Task: estimate the PET-OMat-S (machine-learned potential) result for monoclinic GaCa2Sr2LiAs4 in #8.
Answer: mean atomic volume 26.5 A^3/atom

Task: estimate the HSE06@PBE result for the (11-20) surface plane of trigonal GaAlAs2 in #156 (8.0 Å thick film).
Answer: ionisation energy 5.72 eV